DFT results

* Cu2ZnGa2S5 (copper zinc gallium sulfide) in Cm: r2SCAN a 19.49 Å, unit-cell edge length b 3.746 Å, unit-cell edge length c 5.354 Å, density 4.348 g/cm³, average nearest-neighbour interatomic distance 2.275 Å, lattice angle β of the conventional cell 105.9 deg
* (100)-oriented CdHg4Se2Te3 surface in I-4m2, 4.5 Å thick film: HSEsol CBM depth below vacuum 3.91 eV
* In-Sn-Bi compound In3SnBi in C2/m, (001) facet, 10.6 Å thick film: HSE12s+SOC theoretical band-gap energy 0.00 eV
* Pt5S5Se4Te in P3m1, neutral Pt_Se center (site 3 of 4), 45-atom supercell: r2SCAN+D3(BJ) DOS near E_F (about ±0.4 eV) 0.200 states/eV per atom
* LaFeSi2 (lanthanum iron silicide) in Cmcm, (001) facet, 8.0 Å thick film: r2SCAN (remark: doubtful: it includes the strain energy of another functional's geometry) surface energy per unit area 1.31 J/m^2
* Pt-In compound PtIn5 in P21/m, (100) facet, 8.3 Å thick film: r2SCAN average nearest-neighbour interatomic distance 2.798 Å, film thickness (nucleus to nucleus) 8.301 Å, shortest interatomic distance d_min 2.647 Å
* Ti5B6 in Cmmm, Zr substituting for Ti (site 3 of 3), 1 in 20: HSE06 DOS near E_F (about ±0.4 eV) 0.310 states/eV per atom
* Sc2Ni4GaGe3 (scandium nickel gallium germanide) in P-4m2, Zn_Ge center (4-fold site), 1 out of 12: HSE06 DOS near E_F (about ±0.4 eV) 0.487 states/eV per atom